DFT results

Q: What does HSE06 ΔSCF on r2SCAN+rVV10 geometries give for a C atom (in C9H22N3, which has no bond to the surface; bonded to 3 H and C; one of 4 alike) of reacted N,N'-diisopropyl-N'',N''-dimethylguanidine (turned into C9H22N3 (with H from the slab, with no bond to the surface)) on α-cristobalite SiO$_{2}$(101) surface with 4.9 single silanol groups per nm² (coverage 0.61 per nm²) (remark: not checked against measurements; other products may be lower)?
A: The core-level C 1s binding-energy shift (relative to C bonded to 3 H and C in gaseous Hguan, 1.52 Å from its heavy neighbour) is 0.97 eV.